First-principles data

LAK on r²SCAN geometries run on InGaZnO₄ in the amorphous state, In atom (with a share of the trapped electrons; neighbours O at 2.06, 2.33, 2.33 and 2.45 Å; nearest metal Zn at 2.68 Å; 4.58 Å from the defect) at interstitial H (charge -1; as a hydroxyl; nearest metals Zn at 2.1 Å, Ga at 2.4 Å, In at 2.5 Å, Zn at 2.6 Å and Zn at 2.7 Å) (remark: such values missed their lab check, which had only other elements; a learned potential made the glass; metals trap two of the electrons, and in HSE06 such forms are almost never as stable as charge +1; includes a lasting rearrangement of the glass) finished: quadrupole coupling constant C_Q of ¹¹⁵In = -365 MHz, asymmetry parameter of the nuclear quadrupole interaction = 0.42
r²SCAN+rVV10 run on vacuum-separated ZrO₂ (110) slab containing 8 cation layers and constructed from the monoclinic structure (space group P21/c), after adsorption of 1 NH₃ per 39 Å² on each of the two surfaces (remark: not checked against measurements; sensitive to the arrangement of H; the k-mesh can miss a band edge) finished: mean IE of the two faces = 4.84 eV, Eea averaged over the two sides = 0.62 eV, calculated E_gap (counting any surface states) = 4.22 eV